Simulation summary

We ran r²SCAN+SOC on GeSe2 [Ibam] and found that its valence spin splitting is 0.00 meV, its valence spin splitting coefficient α is 0.00 eV Å, its conduction spin splitting is 0.00 meV and its conduction spin splitting coefficient α is 0.00 eV Å.

When Co2Ni [C2/m] is calculated with r²SCAN, the formation energy is 0.0 eV per atom.

When BiCrWO6 [P42nm] is calculated with HSE06, the sizes of the largest moments within atomic spheres (Cr) is 2.46 μB.

When the copper molybdenum telluride Cu3MoTe4 [#215] is calculated with HSE06, the sizes of the largest moments within atomic spheres (Mo) is 0.89 μB.

We ran HSE06 on ZnSiO3 [#72] and found that its theoretical least direct gap is 5.79 eV and its theoretical band gap with spin-orbit coupling is 5.70 eV.

We ran r²SCAN+rVV10 on Ba2Hg [I4/mmm] and found that its mean Bader basin volume (Ba) is 41.5 Å³ and its mean Bader basin volume (Hg) is 49.7 Å³.

When the barium manganese nickel arsenide BaMnNiAs2 [#119] is calculated with r²SCAN, the shear modulus is 30.5 GPa, the Young's modulus is 77.9 GPa, the Poisson ratio is 0.28, the density is 6.21 g/cm³, the hydrostatic bulk modulus is 58.2 GPa and the universal anisotropy index is 0.46.

When the Sr-Ag-In compound SrAgIn2 [#160] is calculated with r²SCAN, the electrons per atom (filled shells, Ag 4d) is 9.8, the band centre from the Fermi level (filled shells, Ag 4d) is -5.25 eV, the electrons per atom (filled shells, In 5s) is 1.4, the band centre from the Fermi level (filled shells, In 5s) is -5.29 eV, the electrons per atom (filled shells, In 5p) is 2.5 and the band centre from the Fermi level (filled shells, In 5p) is -2.25 eV.

When the Cr-Ni-Cu compound CrNi5Cu2 [#139] is calculated with r²SCAN, the site moments (Cr) is 2.32 μB.

When Tl3TiBr6 [P21/c] is calculated with r²SCAN+U+rVV10, the energy above hull is 5 meV/atom, the density is 5.88 g/cm³ and the formation energy with spin-orbit coupling is -1.086 eV/atom.

We ran r²SCAN+rVV10 on Sr2Eu2Bi2O [I4/mmm] and found that its volume is 30 Å³ per atom.

We ran r²SCAN on the hafnium niobium tin carbide HfNbSnC [#186] and found that its absorption of a small sphere in water (400 to 700 nm) is 14 μm²/μm³ and its absorption of a small sphere in water (700 to 1350 nm) is 6.1 μm²/μm³.